Crystal, Space group, Case, Functional, Remark, Volume [Å³/atom]
PdMn5, #164, -, PET-OMat-S (machine-learned potential), -, 11.9
NiCo, #166, under an applied pressure of 9 GPa, DFT (PBEsol), -, 10.0
anti-CdI2-type Ti2O, -, [1-100] axis strained uniaxially by -2%, MS0, -, 12.1
Ta4V2MnFe, P4/mmm, -, DFT (PBEsol), -, 14.5
Ni2FeSb, #225, -, DFT (PBEsol), not the ground state, 13.0
In3ScCa2O8, #8, -, MACE-MPA-0 (machine-learned potential), -, 12.9
TiSn2O4, #135, -, vdW-DF3-opt2, -, 15.5
Au4CrTa7, #107, -, hybrid DFT (HSE06), -, 17.2
BiAsOS2, #129, -, MACE-MPA-0+D3(BJ) (machine-learned potential), -, 18.8
TaSiC2, #25, -, rev-vdW-DF2, -, 11.6
PbHgSeTe, P2/m, -, SOGGA, -, 27.4
ordered Mg2Si0.5Ge0.5O4, #216, -1.5% equibiaxial strain in (001), PET-OMAD-S (machine-learned potential), -, 9.6